First-principles data

We ran PBEsol on a (010) film of Cd2SnO4 (about 10 Å thick, with Zn for the outermost Cd) (remark: doubtful) and found that its z_max − z_min of the atomic positions is 8.036 angstrom.